With HISS, we obtain for the F_i–V_Si pair in 4H-silicon carbide [#186] (quasi-cubic Si site, spin moment 2 μB in charge state -1 and 1 μB in charge state -2) (remark: the spin is unsure; this method missed its lab check) a transition level above valence band (-1/-2) of 2.84 eV and a transition level below conduction band (-1/-2) of 0.85 eV. With DD-r²SCAN, we obtain for the O_i–Zr_Si pair in α-quartz silica (M_tot = 1 μ_B at q = -1, M_tot = 0 μ_B at q = -2, metastable state at q = -1) a transition level above valence band (-1/-2) of 5.98 eV and a transition level below conduction band (-1/-2) of 4.60 eV. With r²SCAN+rVV10 with HSE06 band edges, we obtain for Ta on Al's site in GaAlSb2 [P-4m2] (an ordered alloy) (remark: spin-orbit coupling matters here, and is left out; less sure for a partly filled d or f shell) a transition level above valence band (+1/0) of 0.29 eV and a transition level below conduction band (+1/0) of 0.80 eV. With DD-r²SCAN, we obtain for the O_P–Be_In pair in zinc-blende indium phosphide [#216] (lowest-energy configuration for each charge state) a transition level above valence band (+2/0) of 0.13 eV, a pressure coefficient of the transition level's height above the valence band (+2/0) of -145 meV/GPa and a pressure coefficient of the transition level's depth below the conduction band (+2/0) of 232 meV/GPa. Calculations on the H_i–Y_Hf pair in baddeleyite-type hafnia (M_tot = 1 μ_B at q = -1, M_tot = 0 μ_B at q = -2, metastable state at q = -2) with DD-r²SCAN (remark: one charge is never the lowest (negative U); the pair isn't bound at some charges) yield a transition level above valence band (-1/-2) of 6.31 eV and a transition level below conduction band (-1/-2) of 0.27 eV. Calculations on the Zn_In defect in InAl3As4 [#215] (ordered alloy) with DD-RSH-CAM + a hydrogenic model with r²SCAN's band mass (remark: this method missed its lab check) yield a transition level above valence band (0/-1) of 0.09 eV and a transition level below conduction band (0/-1) of 2.17 eV. Calculations on the Co_Zr defect in HZO (HfZrO4) [#2] (ordered alloy) with r²SCAN with HSE06 band edges (remark: less sure for a partly filled d or f shell; a charge may not be stable; the carriers may be the host's own; the host's gap may be too narrow; this method missed its lab check) yield a transition level above valence band (-2/-3) of 5.23 eV and a transition level below conduction band (-2/-3) of 0.15 eV. With DD-RSH-CAM, we obtain for the Ag_i defect in bromellite (beryllium oxide) (remark: a lower state may be missing; the guest may have taken a host atom's site; the carriers may be the host's own; less sure for a partly filled d or f shell; the host's gap may be too wide; this method missed its lab check) a transition level above valence band (+1/0) of 7.95 eV, a transition level below conduction band (+1/0) of 3.71 eV, a transition level above valence band (0/-1) of 8.55 eV and a transition level below conduction band (0/-1) of 3.11 eV.